First-principles data

DFT-PBEsol predicts that the band of the antisymmetric Si-H stretch of SiH3 bonded to Si (2 modes per cell) at the reacting site after the step SiH4(g) → SiH3* + H* (at two neighbouring top atoms (bare Si and bare Si)) on otherwise H-covered Si(111) (1.2 nm² cell) (remark: not checked against measurements; the product may have lower forms; rough, from few k-points) has an in-plane infrared intensity Ix + Iy per cell of 200 km/mol.

DFT-PBEsol predicts that the band of the bend of CH bonded to two C and Ru (the 2nd highest in wavenumber of 5 such; one mode per cell) at the reacting site after the step O-H* + RuCp2 → O-Ru(C5H5)* + CpH on α-cristobalite SiO2(101) surface with 4.9 single silanol groups per nm² (1.6 nm² supercell) (remark: not checked against measurements; the product may have lower forms) has an absolute IR intensity A per cell (E-field perpendicular to the surface) of 0.0 km/mol.

rev-vdW-DF2 gives the band of the scissor of NH2 bonded to Si (one mode per cell) at the reacting site after the step N-HfCl3* + NH3 → N-HfCl2(NH2)* + HCl (earlier: HfCl4 binds at N-H and loses Cl as HCl) on NH2/NH-terminated β-Si3N4(0001) (6.0 NH2 nm⁻², 6.0 NH nm⁻²) (1.5 nm² supercell) (remark: not checked against measurements; the product may have lower forms) an absolute IR intensity A per cell (E-field perpendicular to the surface) of 20 km/mol.

DFT-PBEsol predicts that the band of the antisymmetric N-H stretch of weakly hydrogen-bonded NH2 bonded to Ga (the higher in wavenumber of 2 such; 3 modes per cell) on GaN(0001) with NH2 and NH3 coadsorbed in a 3:1 ratio and occupying all top-layer Ga sites (1.0 nm² supercell) (remark: not checked against measurements; the slab has an unscreened polarization field) has an absolute IR intensity A per cell (E-field perpendicular to the surface) of 0.3 km/mol.